At the r²SCAN level, the phosphorus-oxygen pair (P_Si–O_i) in alpha-quartz SiO2 (charge +1, C1 symmetry, local vibrational mode: the 2nd highest of 2, shared by the defect's P and O, in a phonon gap) shows a share of the mode's kinetic energy (on the defect's O) of 0.34, a share of the mode's kinetic energy (on an O 1.47 Å from the defect's O) of 0.32, a share of the mode's kinetic energy (on the defect's P) of 0.20 and an angle of the motion from the c axis (for the defect's O) of 81 degrees.
According to HSE, the aluminum-fluorine pair (Al_Ga–F_i) in InGaZnO4 [P2/m, #10] (Ga and Zn ordered in rows, charge +2, spin 3/2, about C1 symmetry, nucleus: O with 1 Ga at 1.91 Å and 2 Zn at 2.04 Å, 5.87 Å from the atom with the most spin) has a net p spin on the atom (in its PAW sphere) of 0.582 electrons.
At the PBE0-D3(BJ) on r2SCAN+rVV10 geometries level, the reaction Si-O + H2 → Si-H + H-O of one molecule with one Si-O bond in FSG dielectric (SiOF) with [F] = 7 at.% (Si36F8O68) (at one 1.62 Å bond picked as typical, with the attacked Si bonded to 4 O, and the leaving O to 2 Si at an angle of 128° to the bond) (remark: the glass is a bond-switching model; a higher saddle may lie on the way) shows a theoretical gap of the cell at Γ (at the transition state) of 7.04 eV.
According to BEEF-vdW on rev-vdW-DF2 geometries, an ordered monolayer of the amine C8H19N (R-NH2 → RNH2*, R = octyl) on bare W(110) (3.54 molecules per nm², 1 per cell) (remark: not checked against measurements) has a reaction energy per molecule (from the uncoated surface and the gas, negative if favourable) of -1.32 eV and a work function of the uncoated surface of 5.06 eV.
At the GGA-PBEsol level, the band of the twist of SiH2 bonded to Ge and Si (mixed with the wag of SiH2 bonded to Ge and Si; one mode per cell) at the reacting site after the step Si2H6(g) → Si2H5* + H* (at the two atoms of one dimer (bare Si and bare Ge)) on bare Si(001)-2×1 (2.4 nm² cell) (remark: not checked against measurements; the product may have lower forms; rough, from few k-points) shows an infrared intensity (per cell, summed over both in-plane directions) of 140 km/mol.
According to LAK + Boltzmann transport with a constant mean free path, Lu2Mo2C3 [C2/m] (r2SCAN structure, axes b < c < a) (remark: not checked against measurements) has a transverse orbital magnetoresistance Δρ/ρ (averaged over three axes, with field times mean free path at 100 T nm) of 1.9 %, a transverse orbital magnetoresistance Δρ/ρ (averaged over three axes, with field times mean free path at 1000 T nm) of 62 %, a longitudinal orbital magnetoresistance Δρ/ρ (averaged over three axes, with field times mean free path at 100 T nm) of 0.86 % and a longitudinal orbital magnetoresistance Δρ/ρ (averaged over three axes, with field times mean free path at 1000 T nm) of 26 %.
According to r2SCAN+rVV10, a vacuum-separated HfO2 (100) slab containing 6 cation layers and constructed from the monoclinic structure (space group P21/c) (with 3 H2O taken up on each face per 27 Å² cell) (remark: not checked against measurements; some molecules are loosely bound and turn easily; sensitive to the arrangement of H) has a mean Bader charge of H2O bound to no cations (at the face with the lower vacuum level) of 0.00 e.
At the harmonic transition-state theory on optB88-vdW//rev-vdW-DF2 level, the reaction CH3CH2CHC* → CH3CHCHC* + H* on Si-terminated ZrSi2(021) (axes c < a < b) (remark: the same calculation in rev-vdW-DF2 missed its lab check on barriers) shows a log10 of the forward rate constant in s⁻¹ (200 °C) of 3.8, a log10 of the forward rate constant in s⁻¹ (300 °C) of 5.4, a log10 of the forward rate constant in s⁻¹ (400 °C) of 6.4 and a log10 of the backward rate constant in s⁻¹ (300 °C, per site at unit coverages) of 2.1.